First-principles data

r²SCAN predicts that NaCaYMoO₆ [P2₁, No. 4] has a net magnetization of 0.00 μB/atom.
HSE predicts that BeO [F-43m] has a κL along a at 300 K (HSE06, BTE) of 468.40 W/(m·K), a κL along b at 300 K (BTE, HSE06) of 468.40 W/(m·K), a lattice part of the thermal conductivity parallel to c at 300 K (Boltzmann transport theory, HSE06 hybrid DFT) of 468.40 W/(m·K), a phonon MFP at 50% of cumulative κL at 300 K from the HSE06 Boltzmann transport equation of 115.0 nm, a directionally averaged lattice thermal conductivity κL of the isotopically pure crystal at 300 K from the HSE06 phonon BTE of 478.41 W/(m·K) and a 4-phonon scattering normalised by total scattering for heat-transporting modes at 300 K (phonon Boltzmann equation, HSE06 hybrid DFT) of 5.0 %. When BeO (P63mc) is measured, the thermal conductivity is 272 W/(m K) (300 K, 99.5% BeO). When BeO (bromellite, P63mc) is measured, the thermal conductivity is 370 W/(m K) (in the basal plane).
Boltzmann equation in the hybrid HSE06 predicts that Sc₃GaO₆ [R3̄, No. 148] (temperature: 300) has an average lattice thermal conductivity at 300 K from the Boltzmann transport equation (HSE06) of 12.33 W/(m·K), a lowest directional lattice thermal conductivity at 300 K from the Boltzmann transport equation with HSE06 of 11.68 W/(m·K), a ratio of κL along the most conductive direction to that along the least conductive at 300 K (Boltzmann transport, HSE06) of 1.08, an average phonon broadening relative to mode frequency at 300 K from the BTE with the HSE06 hybrid functional of 1.59 % and a relative weight of the Wigner coherence term in κ_lat at 300 K (BTE with the HSE06 hybrid functional) of 6.55 %.
r²SCAN predicts that Sc₄TaN₅ [C2/m, No. 12] has a r2SCAN logarithmically averaged phonon energy ħω_log of 29.2 meV, a clean-limit London penetration depth (r2SCAN) of 48 nm, a ξ_clean (r²SCAN) of 355 nm, a relative spread of the superconducting gap Δk across the Fermi surface in r2SCAN of 336 % and a λ⟨ω²⟩ (r2SCAN) of 935 meV².